DFT results

## CoSn2 (space group I4/mcm, No. 140), neutral Sn self-interstitial (Sn_{i}), 24-site supercell
BLYP results
density of electronic states g(E) within roughly 0.4 eV on either side of the Fermi level: 0.508 states/eV per atom

## Ge2Sb2Te5 (space group Cm), (010) surface, 6.0 Å film
WC results
theoretical VBM–CBM gap: 0.8 eV
experiment: bulk Ge2Sb2Te5 (amorphous): optical gap 0.7 eV (approximate)

## α-BeO, neutral O self-interstitial (O_{i}), (0001)-oriented, in-plane biaxial strain of +2.4%, supercell size 36 atoms
HSE06@PBE results
theoretical largest E_g near the Fermi energy: 8.198 eV
theoretical highest occupied to lowest unoccupied eigenvalue gap: 8.198 eV
experiment: undoped BeO (P63mc): band gap 10.6 eV

## Cd4ZnS5 (space group Cm, No. 8)
DFT (PBEsol) results
directional harmonic mean hole mass ⟨1/m_h*⟩⁻¹: 0.310 m₀

## NiCu4 (space group C2/m, No. 12)
PW91 results
density of electronic states g(E) within roughly 0.2 eV on either side of the Fermi level: 0.432 states/eV per atom

## Ga2TeSe (space group Cm, No. 8), two-dimensional (2D) nanosheet, 2L
PBE+D3(BJ) results
mean NN distance: 2.508 angstrom
thickness between the outermost atoms: 12.63 angstrom
average interlayer distance d: 7.275 angstrom

## SrSnPb2 (space group P4/mmm, No. 123)
SCAN results
remark: doubtful
density of electronic states g(E) within roughly 0.4 eV on either side of the Fermi level: 0.479 states/eV per atom

## CsKS3 (space group Cmc21, No. 36)
DFT (PBEsol) results
electron effective mass m*: 0.70 m₀

## α-quartz SiO2 (0001) surface, 9.1 Å thick layer
rSCAN results
electron affinity χ: 4.5 eV
experiment: SiO2 (amorphous): electron affinity 0.9 eV (300 K, approximate)

## Rb2SnBr3Cl3 (space group Fmm2, No. 42), neutral Cl self-interstitial (Cl_{i}), 36-atom simulation cell, with respect to the elemental phases
r2SCAN meta-GGA results
ΔE_f: 1.9 eV

## monoclinic GaAlO3 (space group C2/m), (100) surface, 5.8 Å film
DFT (PBEsol) results
surface energy γ: 0.7 J/m²

## Li8SeS3 (space group Pm-3m)
WC results
heat of formation: -1.4 eV/atom

## CoPt (space group Pmma), (001) surface, 13.7 Å film
MEAM (force field) results
surface energy γ: 2.1 J/m²

## KNaSb2O6 (space group R3, No. 146)
MACE-MPA-0 (machine-learned potential) results
Hill shear modulus: 30.10 GPa
Hill Young's modulus E_H: 75.36 GPa
maximum zone-centre phonon frequency ω_max of the modelled cell: 633.8 cm⁻¹
enthalpy of mixing ΔH_mix from the R-3 end members NaSbO3 and KSbO3: 19.1 meV/atom
ν_VRH: 0.252
longitudinal wave velocity of the polycrystalline aggregate: 4.524 km/s

## TaWS2Se2 (space group P-6m2, No. 187), Ta-site Bi (Bi_{Ta}), 1 of 4 replaced
PBE+D3(BJ) results
density of electronic states g(E) within roughly 0.4 eV on either side of the Fermi level: 0.311 states/eV per atom

## SnGeS4 (space group P2/m), sheet, 3 layers
PBE+D3(BJ) results
electron affinity χ: 5.6 eV

## khatyrkite (Al2Cu), (101) surface plane, 5.7 Å thick layer
DFT-LDA results
remark: doubtful: it includes the strain energy of another functional's geometry
surface energy γ: 1.4 J/m²

## TiSnS4 (space group Imma), (110) surface, 10.0 Å film
revTPSS results
ionization energy: 6.2 eV

## Al2PSb (11-20) surface (space group P3m1, No. 156), 18.4 Å thick layer
r2SCAN meta-GGA results
ionization energy: 4.8 eV

## SiGe (space group P3m1), B substituting for Si (next to 3 Ge and 1 Si), 1 in 12
DFT (PBE) results
unit-cell parameter a: 3.909 angstrom
lattice parameter c: 9.618 angstrom
average distance from the impurity site to the 4 nearest atoms: 2.139 angstrom
atomic volume change ΔΩ/Ω_0: -3.564 %

## In4Se3S (space group Cm, No. 8), two-dimensional (2D) nanosheet, 1-layer slab
PBE+D3(BJ) results
heat of formation: -0.4 eV/atom

## CuGaSeTe (space group I212121, No. 24), Se-site P (P_{Se}), 1 of 8 replaced
DFT-LDA results
theoretical highest occupied to lowest unoccupied eigenvalue gap: 0.000 eV

## W2Pt4NiSi5 (space group Pm, No. 6)
LAK results
remark: doubtful: it includes the strain energy of another functional's geometry
heat of formation: -0.3 eV/atom

## AlN (001) surface (space group Fm-3m, No. 225), 4.0 Å thick layer
DFT (PBE) results
electron affinity χ: 1.7 eV
experiment: AlN (phase not stated): electron affinity 1.9 eV (clean surface, approximate)